4% biaxially tensile-strained free-standing ML 2H-MoS2 containing one O_S defect was studied in DFT-HSE06, where its most stable charge with Fermi level in mid gap equals 0.00 e and its only stable charge equals 0.00 e.
Within DFT-HSE06, W-site Co paired with a neighbouring Se vacancy in free-standing ML 2H-WSe2 (remark: a charge is only barely stable) is found to have a most stable charge with Fermi level in mid gap of 0.00 e, a highest stable charge of 1 e and a lowest stable charge of -2 e.
W on Mo's site in free-standing monolayer 2H-MoSe2 was studied in r2SCAN+rVV10, where its most stable charge with Fermi level in mid gap equals 0.00 e.
Ni adatom on a freestanding h-BN monolayer was studied in rev-vdW-DF2, where its most stable charge with Fermi level in mid gap equals 0.00 e.
Within r2SCAN+rVV10, substrate-free 1L 2H-WS2 with one S adatom is found to have a most stable charge with Fermi level in mid gap of 0.00 e.
Mo-site Cr paired with a neighbouring Te vacancy in free-standing ML 2H-MoTe2 was studied in rev-vdW-DF2, where its most stable charge with Fermi level in mid gap equals 0.00 e.